Simulation summary

formula, symmetry, case, theory, remark, surface energy σ [J/m²]
Ru4Rh5, I4/mmm, (211) surface, r2SCAN meta-GGA, -, 2.85
Sn3BaS4(210), P2_1/c, -, r²SCAN+rVV10, -, 0.37
ScY3S6(30-1), P2_1/m, -, r²SCAN+rVV10, -, 0.87
Ta3Sn, Pm-3n, (211) surface, r2SCAN meta-GGA, -, 2.04
ZnSrCl4(101), I4_1/a, -, r2SCAN meta-GGA, -, 0.27
CuSm3GeS7(0001), P6_3, -, r2SCAN meta-GGA, may be polar, 0.81
Pd6Si, Cmcm, (001) surface, r2SCAN meta-GGA, -, 1.56
In5PbSb3Te, P1, (110) surface, r²SCAN+rVV10, -, 0.54
Sc2ZnO4 spinel(100), -, -, r2SCAN meta-GGA, -, 1.25
Nd2Te4O11(001), C2/c, -, r2SCAN meta-GGA, may be polar, 0.88
Hf4Sc3N8(20-1), C2/m, -, r2SCAN meta-GGA, -, 1.43
Fe21Al2B6, Fm-3m, (110) surface, r2SCAN meta-GGA, -, 2.50
PtCs2Te2(010), Immm, -, r²SCAN+rVV10, -, 0.43
In2AgAsS2(110), Cc, -, r2SCAN meta-GGA, -, 0.51
In2TeS(11-20), P3m1, -, r²SCAN+rVV10, perhaps lowered by a distortion, 0.23
FeMo5V6(100), Immm, -, r2SCAN meta-GGA, -, 2.84
BeSnAsP, Cc, (11-1) surface, r2SCAN meta-GGA, may be polar, 1.03
CuAu-ordered GaInP2(210), P-4m2, -, r²SCAN+rVV10, -, 1.06
Al4ThSi2(021), Cmmm, -, r2SCAN meta-GGA, -, 1.02
RhNiLa2O6(111), P2_1/c, -, r2SCAN meta-GGA, -, 1.34
Sr2As2O7, C2/m, (010) surface, r2SCAN meta-GGA, -, 0.70
Mo3W(001), Ibam, -, r2SCAN meta-GGA, -, 2.29
Ga4ZnAs4S(11-20), R3m, -, r2SCAN meta-GGA, -, 0.67
Zr3Y2Si4(001), P4_12_12, -, r2SCAN meta-GGA, -, 1.73
FeMnNiS4(011), Imma, -, r2SCAN meta-GGA, -, 0.73
HgMg3O4(110), Pm-3m, -, r²SCAN+rVV10, -, 0.72
ZnAgLaAs2(20-1), P2/m, -, r²SCAN+rVV10, -, 0.65
VMn2Ge3, Cmmm, (110) surface, r2SCAN meta-GGA, -, 1.28
InCd2AgSe4(110), I-42m, -, r²SCAN+rVV10, -, 0.47
AlGa3N4(11-1), Cm, -, r2SCAN meta-GGA, -, 2.01
SnMo3Nb3Ge(3-1-21), R3, -, r2SCAN meta-GGA, -, 2.48
AgIn2SbTe2, I-4m2, (001) surface, r²SCAN+rVV10, may be polar, 0.83